Calculated properties

When NaAl2F7 (Imma) (ion: Na, by: vacancy, directions: 1) is calculated with a learned potential (on structures that it relaxed and DFT didn't), the vacancy-mediated Na migration barrier (MLIP) is 0.28 eV.
We ran the learned potential PET-MAD (on structures that it relaxed and DFT didn't) on CsNaO (No. 129) (ion: Na, by: vacancy) and found that its vacancy-mediated Na migration barrier (MLIP) is 0.28 eV.
When Na3VS4 (No. 114) (ion: Na, by: vacancy) is calculated with the learned potential PET-MAD (on structures that it relaxed and DFT didn't), the vacancy-mediated Na migration barrier (MLIP) is 0.06 eV and the E_m(V_Na) for 3D percolation (MLIP) is 0.30 eV.
When NaCuO2 (No. 12) (ion: Na, by: vacancy) is calculated with the learned potential PET-MAD (on structures that it relaxed and DFT didn't), the vacancy-mediated Na migration barrier (MLIP) is 0.06 eV and the E_m(V_Na) for 3D percolation (MLIP) is 2.35 eV.